- amorphous Ga-Zn oxide (Ga:Zn = 1:5), Zn atom (bonded to 4 O; 3.94 Å from the defect) at an O vacancy holding one H (charge +1; as H on metal; the missing O was bonded to 1 Ga and 3 Zn; nearest metals Zn at 1.7 Å, Zn at 2.1 Å, Zn at 2.2 Å, Ga at 3.0 Å and Zn at 3.4 Å): r2SCAN (remark: not checked against measurements; a learned potential made the glass; without the cell's charged background, about 0.2 eV higher per unit of positive charge; with the core hole its sign may differ) initial-state Zn 1s core-level binding energy shift relative to the Zn average in the defect-free film 0.05 eV, initial-state Zn 1s core-level binding energy shift relative to the same atom in the defect-free structure -0.10 eV